We ran r²SCAN on an O atom (neighbours Zn at 1.98 Å (which has 4 O), Zn at 1.99 Å (5 O), In at 2.04 Å (4 O), Zn at 2.18 Å (4 O); 3.21 Å from the defect) at an O vacancy (charge +2; the missing O was bonded to 2 In and 1 Ga; nearest metals Ga at 1.9 Å, In at 2.4 Å, In at 2.6 Å, Ga at 3.5 Å and Ga at 3.5 Å) in non-crystalline InGaZnO4 formed by cooling at 270 kelvin per picosecond (remark: not checked against measurements; a learned potential made the glass; without the cell's charged background, about 0.2 eV higher per unit of positive charge; with the core hole its sign may differ) and found that its initial-state contribution to the O 1s binding energy shift from the average over O atoms in the defect-free film is 0.25 eV and its initial-state O 1s core-level binding energy shift relative to the same atom in the defect-free structure is 1.04 eV.